First-principles data

| Crystal | Symmetry | Method | Remark | Result |
|---|---|---|---|---|
| monoclinic Ag3TiF7 | Cm, #8 | r²SCAN | - | cell volume per atom 14 Å3/atom |
| hexagonal KLiS | P-6m2, #187 | optPBE-vdW | - | elastic tensor component C33 49.57 GPa; elastic tensor component C44 13.13 GPa; polycrystalline Poisson's ratio ν (Hill average) 0.226; polycrystalline longitudinal sound velocity 5.333 km s⁻¹; transverse elastic wave velocity in the polycrystal 3.173 km s⁻¹; Debye temperature from elastic wave velocities 366.3 K |
| Zr2C | P42/mnm | r²SCAN | - | product of resistivity and electron mean free path along the c direction 11.38 10⁻¹⁶ Ω m² |
| trigonal Ti2SnS5Se | P3m1, #156 | rVV10 | - | lowest Γ-point phonon frequency excluding acoustic modes (imaginary reported as negative) 23.52 cm⁻¹ |
| orthorhombic Hf4C3N | Cmmm, #65 | GGA-PBEsol | - | electrical resistivity at 300 K 12 uOhm cm |
| Sr2Au | Fm-3m | LDA | - | enthalpy of formation -0.5 eV atom⁻¹ |
| monoclinic Ag2CdSiSTe3 | Cm, #8 | GGA-PBEsol | - | lowest Γ-point phonon frequency excluding acoustic modes (imaginary reported as negative) 29.75 cm⁻¹ |
| tetragonal CsNa2BN2 | I4/mmm, #139 | PET-MAD-S 1.6 (machine-learned potential) | without LO-TO splitting | top zone-centre optical mode 1636 cm⁻¹ |